DFT results

Crystal, Space group, Theory, Result
CaN2Sn, P4/nmm, r2SCAN meta-GGA, ρ 4.945 g/cm3; mean nearest-neighbour (NN) spacing 2.117 angstrom; unit-cell edge length a 3.888 angstrom; c 8.298 angstrom; mean Sn-site bond distance (CN = 5) 2.122 angstrom
AlCTa2 MAX phase, P63/mmc, DFT-LDA, volume per atom 14 A^3/atom
LaNi2Ge2, I4/mmm, DFT (PBEsol), product of resistivity and electron mean free path along the c direction 9.667 10⁻¹⁶ Ω m²
TiTaWAl, P4mm, PET-OMAD-S (machine-learned potential), maximum zone-centre vibrational frequency of the computational cell 325.8 cm^-1